Calculated properties

compound	system	theory	remark	result
vacancy on the Si site near the interface of the HfO2/SiO2 layers on Si(001)	on the Si side, 3.0 Å from interface 1 (SiO2 on the top (001) face of Si), site with 4 Si nearest neighbors	HISS	one site in one model; a nearby site is lower; a lower state of another sort isn't counted; not converged with the cell's size; the same calculation in HSE06 missed its lab check	transition level above valence band of Si (+1/0) 0.42 eV
N vacancy with added H and F near the interface of Si3N4 on Si(001)	in the silicon, 0.1 Å away from interface 1	DFT (r2SCAN)	one site in one model; the same calculation in HSE06 missed its lab check	transition level above valence band of Si (+1/0) 0.36 eV
interstitial O near the interface of ZrO2/SiO2 on Si(001)	0.2 Å into the amorphous SiO2 from interface 3, the second interface of SiO2 with ZrO2, bonded to 1 O + 2 Zr at charge 0, bonded to 2 Zr at charge -2	HISS	one site in one model; a metastable level in HSE06; the defect moves or rebonds away from this site; not converged with the cell's size; its depth differs with its charge; the same calculation in HSE06 missed its lab check	transition level above valence band of Si (0/-1) 0.03 eV
P_Si point defect near the SiO2/Si(001) interface	in the silicon, 2.7 Å away from interface 1	HISS	one site in one model; includes a wider rearrangement of the stack; the same calculation in HSE06 missed its lab check	transition level above valence band of Si (+1/0) 0.73 eV
single Si vacancy in the near-interface region of Si2N2O on (001)-oriented Si	5.2 Å into the Si from interface 1, Si coordination 4	DFT (r2SCAN)	one site in one model; one charge is only metastable; the same calculation in HSE06 missed its lab check	transition level above valence band of Si (+2/0) -0.34 eV
single Si vacancy in the near-interface region of HfO2 on (001)-oriented Si	depth 3.1 Å in the Si, upper (001) face against HfO2, interface 1	hybrid DFT (HSE06)	one site in one model; one charge is only metastable; includes a wider rearrangement of the stack; this method missed its lab check	transition level above valence band of Si (0/-1) 1.23 eV
Si-site N complexed with H in the vicinity of the Si(001)–Si4O5N2 interface	in the silicon, 2.1 Å away from interface 1	HISS	one site in one model; one charge is only metastable; the passivant doesn't stay bonded at the defect; includes a wider rearrangement of the stack; the same calculation in HSE06 missed its lab check	transition level above valence band of Si (+1/0) -0.72 eV
interstitial O near the interface of Hf0.5Zr0.5O2/SiO2 on Si(001)	0.3 Å into the amorphous Hf0.5Zr0.5O2 from interface 2, the first interface of SiO2 with Hf0.5Zr0.5O2, bonded to 1 Hf + 1 O + 1 Zr at charge 0, bonded to 1 Si + 1 Zr at charge -2	TASK	one site in one model; one charge is only metastable; the defect moves or rebonds away from this site; the same calculation in HSE06 missed its lab check	transition level above valence band of Si (0/-2) -1.52 eV